Simulation summary

We ran r²SCAN on the F-decorated V_N near the interface between Al2SiO5 and GaN(0001) (interface 2 (Al2SiO5 on N-polar GaN(000-1)), 0.8 Å into the GaN) (remark: one site in one model; includes a wider rearrangement of the stack; not checked against measurements) and found that its F binding energy (positive if bound) relative to interstitial F 5.1 Å into GaN, Fermi level at the GaN VBM is 6.50 eV and its binding energy (bound if positive) versus interstitial F at a depth of 5.1 Å in GaN, Fermi energy at mid-gap of GaN is 4.49 eV.